First-principles data

ordered In₀.₇₅Ga₀.₂₅Se (P3m1, No. 156), zinc incorporated on the gallium sublattice, 1 out of 4 / rev-vdW-DF2 / energy of substitution 0.32 eV
Sr₃Ga₂As₄ (C2/c, No. 15) / GW (G0W0@r2SCAN) / calculated largest energy gap near the Fermi level 1.259 eV / calculated gap between the highest occupied and lowest unoccupied levels 1.259 eV
Nb₄VRu (P4/mmm, No. 123), copper incorporated on the ruthenium sublattice, 1 out of 4 / SOGGA / electronic density of states near the Fermi level (within about 0.4 eV) 1.005 states/eV per atom
BiSF (112̄0) (P6₃mc, No. 186), 4.0-Å-thick slab / HISS (remark: doubtful: it includes the strain energy of another functional's geometry) / γ_surf 0.26 J/m^2
RbSbS₂ (001) (P1̄, No. 2), 11.5-Å-thick slab / vdW-DF-cx / ionization potential 4.31 eV
Ti3V2C5 (C2/m), (010) surface, 4.2 Å film / r2SCAN+rVV10 / electronic density of states near the Fermi level (within about 0.2 eV) 0.444 states/eV per atom
SrCa₂Cu₉ (100) (C2/m, No. 12), 4.2-Å-thick slab / DFT (r2SCAN) / γ_surf 0.99 J/m^2
EuFe₄Al₈ (I4/mmm, No. 139), neutral interstitial oxygen, simulation box of 26 atoms / hybrid DFT (HSE06) / electronic density of states near the Fermi level (within about 0.4 eV) 0.281 states/eV per atom / electron spin polarization in an energy window around EF -17.06 % / total spin moment per cell 32.63 μB / maximum atom-resolved spin moment 6.780 μB